Formula	Space group	Functional	Remark	ΔH<sub>f</sub> [eV/atom]
LaTi<sub>2</sub>CoPd intermetallic	I4mm, No. 107	MACE-MPA-0 (machine-learned potential)	-	-0.4
Ga<sub>4</sub>GeAs<sub>2</sub>Se	I-42m, No. 121	PBEsol	-	-0.3
ordered HfS<sub>1.75</sub>Te<sub>0.25</sub>	Pm, No. 6	PET-MAD-S 1.6 (machine-learned potential)	doubtful: it includes the strain energy of another functional's geometry	-1.7
Ba<sub>2</sub>YK<sub>5</sub>S<sub>6</sub> (barium yttrium potassium sulfide)	C2/m, No. 12	WC	doubtful: it includes the strain energy of another functional's geometry	-1.4